PbCl2 in P4/nmm, no spin | r²SCAN+rVV10 | calculated minimum direct energy gap: 3.97 eV; vs observed: PbCl2 (orthorhombic, Pnma): band gap = 4.88 eV (298 K)
Na₂MnSbCl in P4/nmm | DFT-HSE06 | calculated minimum direct energy gap: 1.56 eV | calculated electronic band gap E_g with SOC included: 1.32 eV
strontium yttrium hydride Sr₂YH₇ in P3m1 | rev-vdW-DF2 | calculated minimum direct energy gap: 1.46 eV
lithium strontium niobium nitride LiSr₃NbN₄ in Pnna | DFT-HSE06 | calculated minimum direct energy gap: 2.93 eV
lithium tin bromide LiSnBr₃ in R3c | r²SCAN+rVV10 | calculated minimum direct energy gap: 3.45 eV
LiSbO3 in R3c | DFT-r2SCAN | calculated minimum direct energy gap: 2.89 eV
lithium aluminum fluoride LiAlF₄ in C2/m | DFT-HSE06 | calculated minimum direct energy gap: 9.29 eV
sodium calcium silver antimonide NaCa₂AgSb₂ in P2₁/m | DFT-HSE06 | calculated minimum direct energy gap: 1.09 eV | mass density: 4.64 g/cm^3
lithium zinc phosphide Li₅Zn₂P₃ in P3m1 | DFT-HSE06 | calculated minimum direct energy gap: 2.16 eV
LiGeBr₃ in R-3 | r²SCAN+rVV10 | calculated minimum direct energy gap: 3.15 eV
cesium cadmium phosphide CsCdP in P-6m2 | DFT-HSE06 | calculated minimum direct energy gap: 0.99 eV | mass density: 4.66 g/cm^3 | ΔE vs. competing phases: 13 meV atom⁻¹
BaSbSe2I in P212121 | r²SCAN+rVV10 | calculated minimum direct energy gap: 2.17 eV
zinc nickel oxide ZnNi₃O₆ in R3 | r²SCAN+U | calculated minimum direct energy gap: 1.14 eV
yttrium silver oxide YAgO₂ in P6₃/mmc | DFT-HSE06 | calculated minimum direct energy gap: 3.17 eV | mass density: 6.65 g/cm^3 | ΔE vs. competing phases: 152 meV atom⁻¹
Ge₂SeBr₂ in R-3m | DFT-HSE06 | calculated minimum direct energy gap: 1.51 eV
lithium scandium tantalum nitride Li₄ScTaN₄ in P2/m | DFT-HSE06 | calculated minimum direct energy gap: 2.24 eV